1. AlCa2S5Sc (space group Cmc21, No. 36): r2SCAN meta-GGA bulk modulus K 51 GPa
2. La3ScSe8Y3 (space group R-3m, No. 166): r2SCAN+rVV10 bulk modulus K 71 GPa
3. CaGeTe2 (space group Pm): r2SCAN+rVV10 bulk modulus K 35 GPa
4. AuC2InTi4 (space group P-6m2, No. 187): r2SCAN meta-GGA bulk modulus K 152 GPa
5. CuNi4Ta (space group F-43m, No. 216): r2SCAN meta-GGA bulk modulus K 234 GPa
6. Ir7Ni3 (space group C2/m, No. 12): r2SCAN meta-GGA bulk modulus K 312 GPa
7. KBi(C2O4)2·5H2O (space group Fdd2): r2SCAN+rVV10 bulk modulus K 40 GPa
8. BaPd4O8 (space group R-3m): r2SCAN meta-GGA bulk modulus K 81 GPa
9. F4Sn (space group I4/mmm, No. 139): r2SCAN+rVV10 bulk modulus K 63 GPa
10. Al3Ni2Ta (space group P4/mmm, No. 123): r2SCAN meta-GGA bulk modulus K 174 GPa
11. Au3Gd3Sb4 (space group I-43d, No. 220): r2SCAN+rVV10 bulk modulus K 89 GPa
12. Pd2Yb5 (space group C2/c, No. 15): r2SCAN meta-GGA bulk modulus K 41 GPa
13. Co2Ta2Ti3 (space group C2/m, No. 12): r2SCAN meta-GGA bulk modulus K 163 GPa
14. F6KRuTl (space group I-4m2, No. 119): r2SCAN meta-GGA bulk modulus K 22 GPa
15. C8H8Ag2N4O5S (space group P-1, No. 2): r2SCAN+rVV10 bulk modulus K 38 GPa
16. ordered Y2Ge0.5Si0.5S (space group I-4m2, No. 119): r2SCAN meta-GGA bulk modulus K 79 GPa